## YI3 (R-3, #148)
r2SCAN's harmonic phonons results
band-gap ZPR (fixed lattice, r2SCAN phonons): -142 meV
band gap renormalization at room temperature (fixed lattice, r2SCAN phonons): -355 meV